DFT results

Crystal  System  Theory  Remark  Result
H-terminated Si(001)-(2×1)  reaction SiH3CH3(g) + H* → SiH2CH3* + H2(g) (exchange with a surface group; the two bonds swap partners) at a surface Si atom, simulation box cross-sectional area: 2.36 nm2  RPBE//r2SCAN+rVV10  not checked against measurements  adsorption energy before reaction (negative if bound) 0.19 eV; reaction energy (from the separated reactants to the separated products) 0.15 eV; reaction energy (from the separated reactants to the adsorbed products, before desorption) 0.21 eV; desorption energy of the gaseous product -0.06 eV
α-cristobalite SiO₂(101) with 4.9 Q3 silanols (single Si-OH) per nm²  reaction O-Zr(NMe2)3* + H → O-Zr(NMe2)2* + HNMe2 (ligand's removal by a hydrogen atom; following O-H* + Zr(NMe2)4 → O-Zr(NMe2)3* + HNMe2; the grafted Zr is bonded to one O and one OH of the surface), slab model with a 1.63 nm² lateral cell  ωB97M-V//r2SCAN+rVV10  not checked against measurements; an electron probably moves on adsorption; the surface has already gained unpaired spins  adsorption energy before reaction (negative if bound) -0.28 eV